Simulation summary

With r²SCAN, we obtain for Agᵢ migration in polar orthorhombic hafnium oxide in Pca2₁, #29 (path: the lowest for long-range travel along one line, charge +1) (remark: a rival form or path lies close; not checked against measurements) a migration barrier at a hydrostatic volumetric strain of -1.5% of 1.305 eV, a migration barrier at a hydrostatic volumetric strain of +1.5% of 1.180 eV, a migration barrier E_m (ε_biaxial = +2%, (001) plane) of 1.018 eV, a migration energy at -1% strain under uniaxial stress along [100] of 1.342 eV and a migration energy at +1% strain under uniaxial stress along [100] of 1.148 eV.
With r2SCAN+rVV10, we obtain for wurtzite-structure AlN with 41.7% of its cation sites occupied by Sc ((0001) film, +1% biaxial strain, one Al₂₈Sc₂₀N₄₈ SQS, single-domain) (remark: not checked against measurements; functionals disagree widely) an effective piezoelectric coefficient d33,f of a clamped film along the film normal of 23.62 pm/V.
With r2SCAN + Boltzmann transport with a constant mean free path, we obtain for hexagonal Ge1 Pd1 Ti1 in P6̄2m, #189 (cell and coordinates from the r²SCAN meta-GGA) (remark: not checked against measurements) a three-axis average of the transverse orbital MR at a field-mean free path product of 100 T nm of 2.1 %, a three-axis average of the transverse orbital MR at a field-mean free path product of 1000 T nm of 79 %, a relative resistivity change from orbital motion in a longitudinal magnetic field, averaged over three axes at Bℓ = 100 T nm of 0.69 % and a relative resistivity change from orbital motion in a longitudinal magnetic field, averaged over three axes at Bℓ = 1000 T nm of 12 %.
With r²SCAN, we obtain for an O atom (bonded to 2 In and 2 Zn; 2.99 Å from the defect) at an O vacancy holding one H (charge +1; as H on metal; the missing O was bonded to 1 In, 1 Ga and 2 Zn; nearest metals Ga at 1.8 Å, Zn at 2.0 Å, Zn at 2.4 Å, In at 2.6 Å and Zn at 3.5 Å) in a-InGaZnO (In:Ga:Zn = 2:1:3) (remark: not checked against measurements; a learned potential made the glass; without the cell's charged background, about 0.2 eV higher per unit of positive charge; with the core hole its sign may differ) an initial-state O 1s binding energy relative to the average for oxygen in the defect-free film of 0.09 eV and an O 1s BE shift (initial state only, same atom, defective minus pristine) of 0.24 eV.
With r2SCAN-D4/SMD//B3LYP-D4 with 12 explicit outer waters, we obtain for the aqueous equilibrium [LaF4(H2O)3]⁻ + F⁻ ⇌ [LaF5(H2O)]²⁻ + 2 H2O (remark: the same calculation in ωB97M-V/SMD missed its lab check; the method's mean absolute error on like measurements is 1.9 log units) a log10 of the complex formation constant at 25 °C of -5.6.
With ωB97M-V//ωB97X-D3(BJ), we obtain for the gas-phase dissociative ionization e⁻ + InMe3(PMe3) → InMe3⁺ + PMe3 + 2 e⁻ (remark: not checked against measurements) a 0 K thermochemical threshold energy of 8.76 eV.
With one-shot HSE06 on r2SCAN+rVV10 orbitals and geometries, we obtain for a vacuum-separated ZrO₂ (011) slab containing 3 cation layers and constructed from the monoclinic structure (space group P21/c) (bare surfaces) (remark: this method missed its lab check; the k-mesh can miss a band edge) an ionisation energy I from bulk E_v at the face with higher E_vac of 7.81 eV and an E_vac − E_VBM(bulk) on the side with the lower vacuum level of 7.17 eV.
With r²SCAN, we obtain for Mn_Ga at the (0001) I1 stacking fault in hexagonal gallium nitride (GaN) in P6₃mc, #186 (in the q = -1 charge state) a m_Mn at the fault-plane nearest site of 4.31 μ_B and a local magnetic moment on Mn in the bulk-like region away from the fault of 4.32 μ_B.
With HSE, we obtain for a H interstitial defect in zinc-blende boron arsenide (most stable configuration on the diffusion path) (remark: not checked against measurements) a charge-state -1 relaxation volume, Fermi level pinned to the valence band edge of 6.4 Å³ and a relaxation volume at charge -1, Fermi level at the bottom of the conduction band of 7.5 Å³.
Calculations on a single F atom adsorbed on Pd(111) with transition-state theory on RPBE with PBEsol's prefactor (remark: the same calculation in r2SCAN+rVV10 missed its lab check on barriers; the slab's magnetism may be an artefact; only a scale, as the barrier is under 3 kT) yield a jump rate per path along the easiest diffusion direction at 250 °C of 4.8e+11 s⁻¹ and a jump rate per path along the easiest diffusion direction at 400 °C of 9.1e+11 s⁻¹.
Calculations on antipolar orthorhombic (Pbca) ZrO2 with Y on 6.25% of the cation sites and compensating vacancies on 1.56% of the O sites, with the dopants filling adjacent cation planes in turn, normal to the polar phase's b axis (unstrained Zr₃₀Y₂O₆₃ supercell) with HSE06 on r2SCAN+rVV10 geometries (remark: not checked against measurements) yield a calculated energy band gap (counting any defect levels) of 5.04 eV.
With rev-vdW-DF2, we obtain for single Mn atom on freestanding monolayer 1H-TaS₂ with an O_S substitutional defect in the upper face (TS for passing through the sheet) a vertical displacement from the sheet midplane, upward positive of -0.69 angstrom, a Bader charge on the Mn atom of 0.72 e, a Hirshfeld spin moment of Mn of 1.89 μ_B, a total spin moment M_tot of 2.06 μ_B, a shortest Mn–O interatomic distance of 1.98 angstrom and a shortest Mn–S interatomic distance of 2.19 angstrom.
Calculations on N substituting for O in a stack of amorphous SiO₂ sandwiched between TaN(001) electrodes, with 4.0 nm⁻² of excess O (2.3 Å from the outermost atomic plane of the electrode at interface 1, coordinated by 1 Si and 1 Ta, 8.0×10¹³ cm⁻²) with LAK (remark: one site in one model; only its sign was checked against measurements) yield a ΔΦ_B,n (> 0 when the effective work function increases) of -0.02 eV.
With r2SCAN+rVV10, we obtain for zinc blende GaN with Lu on 16.7% of the cation sites (stress-free, one quasi-random Ga40Lu8N48 cell) a mean net Bader charge of Ga of 1.63 e, a mean net Bader charge of Lu of 1.93 e and a mean net Bader charge of N of -1.68 e.
With ωB97X-D3(BJ), we obtain for gaseous SnF4(OH2)⁺ (doublet, in loosely held pieces, cation of: aquatetrafluorotin) (remark: DFT may falsely share the charge between the ion's pieces) a zero point energy (ZPE) of 0.743 eV, a lowest normal-mode frequency (harmonic) of 27 cm⁻¹ and a highest harmonic frequency of 3577 cm⁻¹.
With rev-vdW-DF2, we obtain for dissociation of adsorbed MoO(OH)Br₂ into MoO₂Br₂* and H* on Si-terminated Mo₃Si(110) a d_TS(O-H), breaking bond of 1.30 angstrom, an imaginary frequency of the transition state (magnitude, rigid slab) of 1430 cm⁻¹, a net charge on the adsorbate at the saddle point (Bader partitioning) of -2.50 e and a zero-point energy correction to the forward activation energy of -0.20 eV.
With HSE06-D3(BJ) on r2SCAN+rVV10 geometries, we obtain for a single N atom on pristine freestanding graphene (remark: r2SCAN+rVV10 missed the one such barrier measured; bonds of the sheet break open; the atom probably desorbs more easily than it passes; partly strain, at r2SCAN+rVV10's lattice constant) a penetration barrier through the sheet from the landing site of 4.56 eV.
Calculations on the coincidence interface of Cu(111) with Ta-terminated WC-type TaN(0001) (matched at 4:3 surface cells, rotated by 30°, TaN strained by -0.6% and -0.6%) with RPBE (remark: not checked against measurements; an idealized interface) yield a work of cleaving inside the Cu, leaving its interfacial layer attached of 2.21 J/m².
With RPBE//r2SCAN+rVV10, we obtain for the etch step *AlF2 + *F → AlF3(g) (the Al is an adatom, and takes F from the terrace) on RuAl(110) with 4.0 F per nm² on its terrace (1.00 nm² slab cell) (remark: not checked against measurements; its electronic state is in doubt; r2SCAN+rVV10's magnetism here may be an artefact) an activation barrier of 0.31 eV, a reverse activation energy from the adsorbed products of 0.67 eV and a largest cumulative energy rise from any state to a later one on the reaction and desorption pathway of 0.72 eV.
Calculations on S at the grain boundary of a Σ13 (431)[1̄11] symmetric tilt bicrystal of bcc Mo (interstitially segregated, 0.99 solute atoms per square nanometre) with LAK + Landauer transport (remark: the same calculation in r2SCAN missed its lab check on pure metals' clean boundaries; may not be converged) yield a solute-induced increase in specific grain boundary resistance of 0.048 fΩ m², a specific resistance of 0.911 fΩ m², a mean electron reflection probability of 50.9 % and a Landauer–Büttiker conductance per unit area of 0.5592 ×10¹⁵ S/m².
With r2SCAN+rVV10, we obtain for (Sc, F) co-substituted perovskite SrTiO₃ (1 Sc on Ti sites and 1 F on O sites per 4 formula units) (most stable arrangement identified, P1 cell fully relaxed at 0 GPa) (remark: not checked against measurements) an average distance from Sr to its bonded neighbors of 2.721 angstrom, a minimum first-shell bond length R_min of Sr of 2.541 angstrom, an ECoN(Sr) of 10.6, a largest strontium shift from the ideal position of 0.13 angstrom, an average distance from Ti to its bonded neighbors of 1.944 angstrom and a minimum first-shell bond length R_min of Ti of 1.814 angstrom.
With r²SCAN, we obtain for an In atom (bonded to 4 O; 2.50 Å from the defect) at interstitial H (charge -1; as H on metal; nearest metals Zn at 1.6 Å, In at 2.5 Å, Zn at 2.7 Å, Zn at 3.0 Å and In at 3.1 Å) in low-density non-crystalline InGaZnO₄ (mass density 4.75 g/cm³) (remark: such values missed their lab check, which had only other elements; a learned potential made the glass; usually not the lowest form at this charge; includes a lasting rearrangement of the glass) a ¹¹⁵In quadrupolar coupling constant C_Q of -354 MHz and a quadrupolar asymmetry of 0.16.
Calculations on the gas-phase dissociation MoCl4(NCMe) → MoCl4 + MeCN (NCMe: acetonitrile) with B2GP-PLYP-D3(BJ)//ωB97X-D3(BJ) (remark: not checked against measurements) yield an energy required to break the bond at T = 0 K of 0.87 eV.
With r2SCAN-D4//ωB97X-D3(BJ), we obtain for the gas-phase dissociative ionization e⁻ + SnCl3(NEt2) → SnCl2(NEt2) + Cl⁺ + 2 e⁻ (remark: not checked against measurements) a 0 K thermochemical threshold energy of 16.17 eV.
Calculations on an intermediate in the gas-phase exchange of ligands between Ti(CH₃)Cl₃ and BH₃ to give TiH(CH₃)Cl₂ and BH₂Cl (singlet state, after bond formation but before bond cleavage) with PW6B95-D3(BJ)//ωB97X-D3(BJ) (remark: not checked against measurements) yield an enthalpy minus the summed enthalpies of the isolated reactants, all at 298 K of -73.0 kJ/mol.
Calculations on the bcc Mo(110) / one sheet of graphene / hcp Ru(0001) junction (layers listed bottom up, coincidence at 17:24:18 surface cells, strain ≤ 2.6%, successive twists 5° then 29° between close-packed directions, zigzag direction for the 2D sheet) with rev-vdW-DF2 (remark: the same calculation in r2SCAN missed its lab check; an idealized interface; a layer is distorted or partly rebuilt) yield a work of adhesion (between the lower Mo and the graphene) of 1.34 J/m² and a work of adhesion (between the graphene and the upper Ru) of 1.10 J/m².
With HSE06 (partly with r2SCAN force constants) + T-matrix and Boltzmann transport, we obtain for O on the C site in 4H-silicon carbide in P6₃mc, #186 (polytype 4H, h site of the C sublattice, defect charge +1, spin moment 1 μ_B, 1×10²⁰ defects per cm³, excluding scattering by free carriers) (remark: the same calculation in r2SCAN missed its lab check on dopants that give free carriers; the defect's scattering is probably a little low; leaves out scattering by the defect's spin or reorientation; from a small supercell, whose images affect the defect strongly) a mean defect scattering rate of 2 THz phonons of 0.35 ns⁻¹, a mean defect scattering rate of 3 THz phonons of 2.1 ns⁻¹, a mean defect scattering rate of 4 THz phonons of 9.1 ns⁻¹, a mean defect scattering rate of 6 THz phonons of 150 ns⁻¹, a mean defect scattering rate of 8 THz phonons of 130 ns⁻¹ and a mean defect scattering rate of 12 THz phonons of 86 ns⁻¹.
Calculations on tetragonal (P42/nmc) Hf0.5Zr0.5O2 with Gd on 12.5% of the cation sites, Si on 6.25% of the cation sites and compensating vacancies on 3.12% of the O sites (stress-free, one quasi-random Hf13Zr13Gd4Si2O62 cell) with HSE06 on r2SCAN+rVV10 geometries (remark: not checked against measurements; the tetragonal cell is distorted, and is tetragonal only on average; 4f levels left out) yield a calculated energy band gap (counting any defect levels) of 5.61 eV.
Calculations on W_Ga point defect close to the interface of amorphous SiO₂ on amorphous InGaZnO₄ (2.7 Å deep in a-InGaZnO₄, measured from interface 1) with TASK (remark: one site in one model; shallow levels aren't counted; includes a wider rearrangement of the stack) yield a lowest-formation-energy charge state across the whole amorphous InGaZnO₄ band gap of 3 e.
With RPBE//r2SCAN+rVV10, we obtain for the reaction O-H* + SiPh(OMe)3 → O-SiPh(OMe)2* + MeOH (first ligand exchange) on hydroxylated α-Al₂O₃(0001) surface (15.3 bridging OH nm⁻²) (in-plane supercell area 1.37 nm²) (remark: not checked against measurements) an adsorption energy prior to reaction, negative for binding of 0.45 eV, a ΔE_rxn from the separated reactants to the separated products of 0.74 eV, a reaction energy at the most stable site found, from separated reactants to separated products of 0.61 eV, an E_rxn with the gaseous product still adsorbed, relative to the separated reactants of 0.56 eV and a ΔE_des of the gaseous product of 0.17 eV.
Calculations on the gas-phase reaction Pd(acac)2 + NH3 → Pd(NH2)(acac) + Hacac (acac: acetylacetonato) with ωB97M-V//PBE0-D3(BJ) (remark: not checked against measurements) yield a ΔrH(298 K) of 166.5 kJ/mol, a Δ_rG (298 K, 1 bar) of 146 kJ/mol, a Δ_rG (500 K, 1 bar) of 130 kJ/mol and a Δ_rG (700 K, 1 bar) of 114 kJ/mol.
Calculations on gaseous IrCl(OH) (name: chloro(hydroxo)iridium) with binary-encounter-Bethe (BEB) theory on Hartree-Fock orbitals with an ωB97M-V threshold (remark: not checked against measurements; its ionization threshold is unsure; Hartree-Fock's electronic state may differ from DFT's) yield a total electron-impact ionization cross section Q_ion(10 eV) of 0.0161 Å², a total electron-impact ionization cross section Q_ion(12 eV) of 0.168 Å², a total electron-impact ionization cross section Q_ion(15 eV) of 1.09 Å², a total electron-impact ionization cross section Q_ion(20 eV) of 3.22 Å², a total electron-impact ionization cross section Q_ion(30 eV) of 6.27 Å² and a total electron-impact ionization cross section Q_ion(50 eV) of 8.89 Å².